Al$_{12}$W (Im$\bar{3}$, No. 204), $\mathrm{Li_{Al}}$, on 1 of 48 sublattice sites by PET-OMat-S (machine-learned potential) -> substitution energy E$_{sub}$ 0.3 eV
Zr$_{2}$HfS$_{3}$Te$_{3}$ (P1, No. 1), $\mathrm{Cl_{S}}$ (next to 2 Hf and 1 Zr), on 1 of 12 sublattice sites by HSE06+D3(BJ) -> DOS within ~0.4 eV of E$_{F}$ 0.196 states/eV per atom